Computed values

| crystal | case | method | remark | result |
|---|---|---|---|---|
| bare Ti(0001) | surface Ti atom (bonded to H and 9 Ti; 0.1 Å below the adsorbate-free surface's top heavy atom) beside reacted iPrOH (split into C3H7O (on Ti) and H (on Ti)), coverage 0.84 per nm² | r2SCAN ΔSCF on r2SCAN+rVV10 geometries | its lab check passed, but had no case like this; other products may be lower | core-level Ti 2p3/2 binding energy (from the Fermi level, calibrated to one measured line) 453.60 eV; core-level Ti 2p3/2 binding-energy shift (relative to the substrate's own line) -0.13 eV; initial-state part of the Ti 2p3/2 shift (relative to the substrate's own line) -0.04 eV; final-state (screening) part of the Ti 2p3/2 shift (relative to the substrate's own line) -0.09 eV |
| bare TiN(100) | surface Ti atom (bonded to 5 N, and to Co and C of the adsorbate; 0.3 Å above the adsorbate-free surface's top heavy atom) beside the adsorbed product of the step CoCp(CO)2 → Co(C5H5)(CO)* + CO*, coverage 0.86 per nm² | RPBE ΔSCF on r2SCAN+rVV10 geometries | its lab check passed, but had no case like this; its calibration, in a metal, may not carry over; the product may have lower forms | core-level Ti 2p3/2 binding energy (from the Fermi level, calibrated to one measured line) 455.06 eV |
| clean C54-TiSi2(001) | surface Ti atom (bonded to H and 8 Si, and to Si of the adsorbate; 0.1 Å above the adsorbate-free surface's top heavy atom) beside intact adsorbed SiH3(NiPr2), at a coverage of 0.64/nm² | RPBE ΔSCF on r2SCAN+rVV10 geometries | its lab check passed, but had no case like this; the thin slab distorts; the surface is metastable, as it has a lower form; its calibration, in a metal, may not carry over; a bond of the surface opens | core-level Ti 2p3/2 binding energy (from the Fermi level, calibrated to one measured line) 453.85 eV |